With r2SCAN+rVV10 with the gap of G₀W₀@r2SCAN, with independent particles, we obtain for In5As3S3 (Cm) (gap: G0W0) a largest principal refractive index in the long-wavelength limit of 2.84 and a single-oscillator energy E$_{0}$ of 4.2 eV.
Calculations on orthorhombic InAsSe$_{3}$ (Cmc2$_{1}$, No. 36) with r2SCAN with the gap of HSE06, with independent particles yield a largest principal refractive index in the long-wavelength limit of 3.84 and a single-oscillator energy E$_{0}$ of 3.3 eV.
Calculations on KTP-type TlTiO(AsO$_{4}$) with r2SCAN with the gap of HSE06, with independent particles yield a largest principal refractive index in the long-wavelength limit of 2.04 and a single-oscillator energy E$_{0}$ of 7.7 eV.
With r2SCAN with the gap of HSE06, with independent particles, we obtain for rhombohedral AlSe (R3m, No. 160) a largest principal refractive index in the long-wavelength limit of 2.57 and a single-oscillator energy E$_{0}$ of 5.5 eV.
With r2SCAN with the gap of HSE06, with independent particles, we obtain for Ba3Y2O6 (I4/mmm) a largest principal refractive index in the long-wavelength limit of 1.97 and a single-oscillator energy E$_{0}$ of 8.8 eV.
With r2SCAN with the gap of HSE06, with independent particles, we obtain for orthorhombic Mg$_{2}$CdTe$_{3}$ (Cmc2$_{1}$, No. 36) a largest principal refractive index in the long-wavelength limit of 2.39 and a single-oscillator energy E$_{0}$ of 5.3 eV.
Calculations on monoclinic LiSr$_{2}$ReN$_{4}$ (P2$_{1}$/m, No. 11) with r2SCAN+rVV10 with the gap of HSE06, with independent particles yield a largest principal refractive index in the long-wavelength limit of 2.38 and a single-oscillator energy E$_{0}$ of 6.5 eV.
Calculations on Bi4Ta2O11 (P-1) with r2SCAN with the gap of HSE06, with independent particles yield a largest principal refractive index in the long-wavelength limit of 2.33 and a single-oscillator energy E$_{0}$ of 7.3 eV.